DFT results

| Formula | Functional | Remark | Reaction energy with each species adsorbed separately [eV] |
|---|---|---|---|
| reaction Mo(N(CH3)2)4* → Mo(CH3NCH2)(N(CH3)2)3* + H* on Si-terminated hexagonal MoSi2(10-11) | r²SCAN+rVV10//rev-vdW-DF2 | this method puts whole depositions too far uphill | -0.62 |